Computed values

Calculations on an Al atom (bonded to 3 O at 1.79 to 1.84 Å and 1 Al at 2.62 Å; 1.5 Å from the defect's centre; 4.7 Å into the amorphous Al2O3 from the interface) at an O vacancy (charge 0; 5.2 Å into the amorphous Al2O3 from the interface) in a stack of a-ZrO2/a-Al2O3 stack with PBEsol ΔSCF on HSE06 geometries (remark: atoms' shifts narrowly missed their lab check; one small model of the interface; the frozen core made Al's shifts 12% off in test molecules) yield an Al 2p CLS vs. mean BE inside defect-free a-Al2O3 of -1.09 eV, an Al 2p initial-state shift with respect to the average binding energy in the interior of the amorphous Al2O3 without the defect of -0.48 eV and an Al 2p CLS, screening part (ref. mean line inside defect-free a-Al2O3) of -0.61 eV.

With r2SCAN ΔSCF on HSE06 geometries, we obtain for an Al atom (bonded to 5 O at 1.79 to 1.96 Å; 1.8 Å into the amorphous Al2O3 from the interface) in a stack of Al2O3-covered, cation-terminated In0.5Ga0.5As(001) (remark: atoms' shifts narrowly missed their lab check; one small model of the interface; the alloy is an ordered stand-in; the frozen core made Al's shifts 12% off in test molecules) an Al 2p XPS peak shift towards higher binding energy from the average position inside the amorphous Al2O3 of -0.78 eV.

Calculations on an Al atom (bonded to 3 O at 1.77 to 2.01 Å; 1.6 Å from the defect's centre; 3.7 Å into the amorphous Al2O3 from the interface) at an O vacancy (charge 0; 5.1 Å into the amorphous Al2O3 from the interface) in a stack of a-Al2O3/a-InGaZnO4 stack with PBEsol ΔSCF on HSE06 geometries (remark: atoms' shifts narrowly missed their lab check; one small model of the interface; the frozen core made Al's shifts 12% off in test molecules) yield an Al 2p CLS vs. mean BE inside defect-free a-Al2O3 of -0.69 eV, an Al 2p initial-state shift with respect to the average binding energy in the interior of the amorphous Al2O3 without the defect of 0.06 eV and an Al 2p CLS, screening part (ref. mean line inside defect-free a-Al2O3) of -0.75 eV.

Calculations on a vacancy of O in alpha-Al2O3 (R-3c) (charge +2, atom: Al with 5 O at 1.78 to 1.94 Å, 2.2 Å from the defect) with PBEsol ΔSCF on r2SCAN geometries (remark: such values missed their lab check, which had only other elements) yield an Al 2p binding energy shift with respect to the pristine bulk of 1.03 eV.

With PBEsol ΔSCF on r2SCAN geometries, we obtain for Cd_Al in AlN (charge -1, atom: Al with 4 N at 1.83 to 1.91 Å, 3.1 Å from the defect) (remark: such values missed their lab check, which had only other elements) an Al 2p binding energy shift with respect to the pristine bulk of -0.65 eV.

With PBEsol ΔSCF on HSE06 geometries, we obtain for an Al atom (bonded to 6 O at 1.82 to 2.11 Å; 3.4 Å into the amorphous Al2O3 from the interface) in a stack of In-terminated InAs(001)/Al2O3 heterostructure (remark: atoms' shifts narrowly missed their lab check; one small model of the interface; the frozen core made Al's shifts 12% off in test molecules) an Al 2p XPS peak shift towards higher binding energy from the average position inside the amorphous Al2O3 of 0.22 eV, an initial-state shift ΔEB of the Al 2p level relative to its mean in the interior of the amorphous Al2O3 of 0.36 eV and an Al 2p final-state shift vs. the mean BE inside the a-Al2O3 layer of -0.14 eV.

Calculations on an Al atom (bonded to 4 O at 1.81 to 2.05 Å and 1 N at 1.90 Å; bonded to the added N; 2.1 Å into the amorphous Al2O3 from the interface) at an O vacancy with added NH (charge 0; at the interface) in a stack of amorphous Al2O3 on amorphous InGaZn4O7 with r2SCAN ΔSCF on HSE06 geometries (remark: atoms' shifts narrowly missed their lab check; one small model of the interface; includes a wider rearrangement of the stack; atoms move off their sites; the frozen core made Al's shifts 12% off in test molecules) yield an Al 2p CLS vs. mean BE inside defect-free a-Al2O3 of -0.44 eV.

With HSE06 ΔSCF, we obtain for an Al atom (bonded to 3 O at 1.68 to 1.73 Å; 2.0 Å from the defect's centre; 4.6 Å into the amorphous Al2O3 from the interface at the Ga face (0001) of GaN) at an O vacancy (charge +2; 4.8 Å into the amorphous Al2O3 from the interface at the Ga face (0001) of GaN) in a stack of (0001) GaN capped with Al2O3 (remark: atoms' shifts narrowly missed their lab check; one small model of the interface; the glass has partly ordered; includes a wider rearrangement of the stack; the frozen core made Al's shifts 12% off in test molecules; not converged with the cell's size) an Al 2p binding energy shift with respect to the same atom without the defect of 1.92 eV.

With HSE06 ΔSCF, we obtain for an Al atom (bonded to 4 O at 1.71 to 1.93 Å; 2.0 Å into the amorphous Al2O3 from the interface) in a stack of Al2O3 on (001) silicon (remark: atoms' shifts narrowly missed their lab check; one small model of the interface; the frozen core made Al's shifts 12% off in test molecules) an Al 2p XPS peak shift towards higher binding energy from the average position inside the amorphous Al2O3 of -0.44 eV.

With HSE06 ΔSCF, we obtain for an Al atom (bonded to 4 O at 1.70 to 1.87 Å; 1.9 Å into the amorphous Al2O3 from the interface) in a stack of Al2O3 on Ge(001) (remark: atoms' shifts narrowly missed their lab check; one small model of the interface; the frozen core made Al's shifts 12% off in test molecules) an Al 2p XPS peak shift towards higher binding energy from the average position inside the amorphous Al2O3 of 0.23 eV.

With PBEsol ΔSCF on HSE06 geometries, we obtain for an Al atom (bonded to 3 N at 1.81 to 1.83 Å; 1.1 Å into the Al0.25Ga0.75N from the interface at the metal face (0001) of Al0.25Ga0.75N) in a stack of SiO2/Al0.25Ga0.75N (polar faces) (remark: atoms' shifts narrowly missed their lab check; one small model of the interface; the frozen core made Al's shifts 12% off in test molecules) a core-level shift (CLS) of Al 2p from its mean binding energy at interior sites of the Al0.25Ga0.75N of 0.59 eV, a ΔEB(Al 2p, initial state) relative to the Al0.25Ga0.75N interior mean of 0.49 eV and a final-state term of ΔEB(Al 2p) relative to the mean line in the Al0.25Ga0.75N interior of 0.10 eV.

With HSE06 ΔSCF, we obtain for an Al atom (bonded to 4 O at 1.71 to 1.81 Å; 2.5 Å from the defect's centre; 4.2 Å into the amorphous Al2O3 from the interface at the N face (000-1) of Al0.25Ga0.75N) at an O vacancy (charge +1; spin moment 1 μB; 3.2 Å into the amorphous Al2O3 from the interface at the N face (000-1) of Al0.25Ga0.75N) in a stack of (0001) Al0.25Ga0.75N capped with Al2O3 (remark: atoms' shifts narrowly missed their lab check; one small model of the interface; the glass has partly ordered; the mean of any spin-split line; the frozen core made Al's shifts 12% off in test molecules; includes this model's interface dipole) an Al 2p core-level shift relative to the mean binding energy inside defect-free Al0.25Ga0.75N of 1.69 eV.

With HSE06 ΔSCF, we obtain for an Al atom (bonded to 4 O at 1.73 to 1.84 Å; 3.1 Å from the defect's centre; 2.9 Å into the amorphous Al2O3 from the interface) at interstitial H (charge -1; 2.2 Å into the amorphous Al2O3 from the interface) in a stack of a-Al2O3/a-SiO2 stack (remark: atoms' shifts narrowly missed their lab check; one small model of the interface; includes a wider rearrangement of the stack; the frozen core made Al's shifts 12% off in test molecules) an Al 2p CLS vs. mean BE inside defect-free a-Al2O3 of 0.17 eV.

Calculations on the (Al_Si–O_i) defect complex in beta-Si3N4 (charge -1, atom: Al with 4 N at 1.84 to 1.95 Å and 1 O at 1.88 Å, part of the defect) with PBEsol ΔSCF on r2SCAN geometries (remark: such values missed their lab check, which had only other elements) yield an Al 2p core-level shift with respect to Al_Si in the -1 charge state of 0.23 eV.

With r2SCAN ΔSCF, we obtain for the (Al_Ge–F_i) defect complex in Ge (at the measured lattice, charge -2, atom: Al with 1 F at 1.80 Å and 4 Ge at 2.45 to 2.58 Å, part of the defect) (remark: such values missed their lab check, which had only other elements; one k-point can split like atoms by about 0.3 eV) an Al 2p core-level shift with respect to Al_Ge in the -1 charge state of -0.03 eV, an initial-state component of the Al 2p XPS chemical shift, referenced to aluminum substituting for germanium in the -1 charge state of -0.19 eV and a final-state component of the Al 2p CLS (vs. Al_Ge with q = -1) of 0.16 eV.

With HSE06 ΔSCF on HSE06+D3(BJ) geometries, we obtain for an Al atom (bonded to 4 O at 1.74 to 1.81 Å; 5.7 Å into the amorphous Al2O3 from the interface) in a stack of a-Al2O3 on SnO(001) (remark: atoms' shifts narrowly missed their lab check; one small model of the interface; the frozen core made Al's shifts 12% off in test molecules) an Al 2p XPS peak shift towards higher binding energy from the average position inside the amorphous Al2O3 of -0.02 eV.